DFT results

Within r2SCAN, substitutional silicon on the arsenic site (site 2 of 2) in Ga$_7$PAs$_2$Sb$_4$ (space group Cm, no. 8) (1 out of 6) is found to have a substitution energy E$_{sub}$ of 1.23 eV.